Calculated properties

MgInGa3 [P21/c] was studied in r²SCAN, where its ΔH_f equals -0.02 eV/atom.